Simulation summary

triclinic Tl4Al2SiTe2S5 in P-1, no. 2
functional: HSE06
calculated least direct gap: 1.53 eV
calculated band gap with spin-orbit coupling: 1.20 eV

orthorhombic Ba3ZnO4 in Cmm2, no. 35, interstitial O (O_i)
functional: r²SCAN
binding energy of one added O atom: 1.26 eV
volume that one added O atom takes up: -2.6 Å³
change of the cell's net moment with one O atom added: 0.00 μB

monoclinic NaV4S8 in Cm, no. 8
functional: r²SCAN
remark: the magnetic order is undecided
net moment: 0.38 μB per atom

cubic Fe11B3 in Fm-3m, no. 225, (111) facet
functional: RPBE
remark: on (111), next to Fe
barrier to splitting gaseous N2 in RPBE: 0.26 eV
barrier to splitting adsorbed N2 in RPBE: 0.63 eV
transition-state energy for splitting N2 in RPBE: 0.26 eV
energy of N2's fragments side by side in RPBE: -1.22 eV

monoclinic AgCu3O4 in P2/m, no. 10
functional: r²SCAN
density: 6.42 g/cm³
energy above competing phases: 25 meV/atom
cohesive energy: 3.86 eV/atom
states at Fermi level: 0.25 per eV per atom

Nb10Ge7 in P-31m, (2-1-12) surface
functional: r²SCAN
surface energy: 1.83 J/m²

rhombohedral InNbO3 in R-3, no. 148
functional: r2SCAN+rVV10
density: 5.05 g/cm³
energy above competing phases: 87 meV/atom
cohesive energy: 5.90 eV/atom

rhombohedral CsNaO in R-3m, no. 166
functional: r2SCAN+rVV10
shear modulus: 10 GPa
Young's modulus: 26 GPa